Calculated properties

## a-Ga-Zn-O (cation ratio Ga:Zn = 1:2), 48 Zn atoms, pristine structure from quench run 4
LAK on r2SCAN geometries results
remark: such values missed their lab check; a learned potential made the glass
average magnitude of the ⁶⁷Zn quadrupole coupling constant C_Q over all Zn atoms: 26.3 MHz
mean zinc-67 quadrupolar coupling magnitude C_Q for the 4 atoms with 3 oxygen nearest neighbours: 52.0 MHz
mean zinc-67 quadrupolar coupling magnitude C_Q for the 36 atoms with 4 oxygen nearest neighbours: 24.3 MHz
mean zinc-67 quadrupolar coupling magnitude C_Q for the 8 atoms with 5 oxygen nearest neighbours: 22.3 MHz

## amorphous In-Ga-Zn oxide (In:Ga:Zn = 1:1:4), 48 Zn atoms, defect-free, quenched sample 6
LAK on r2SCAN geometries results
remark: such values missed their lab check; a learned potential made the glass
average magnitude of the ⁶⁷Zn quadrupole coupling constant C_Q over all Zn atoms: 19.4 MHz
mean zinc-67 quadrupolar coupling magnitude C_Q for the 43 atoms with 4 oxygen nearest neighbours: 19.6 MHz
mean zinc-67 quadrupolar coupling magnitude C_Q for the 5 atoms with 5 oxygen nearest neighbours: 18.3 MHz

## amorphous In-Zn oxide (In:Zn = 1:2), 48 Zn atoms, defect-free, quenched sample 4
r2SCAN with semicore states results
remark: such values missed their lab check; a learned potential made the glass
average magnitude of the ⁶⁷Zn quadrupole coupling constant C_Q over all Zn atoms: 21.1 MHz
mean zinc-67 quadrupolar coupling magnitude C_Q for the 38 atoms with 4 oxygen nearest neighbours: 19.9 MHz
mean zinc-67 quadrupolar coupling magnitude C_Q for the 8 atoms with 5 oxygen nearest neighbours: 19.3 MHz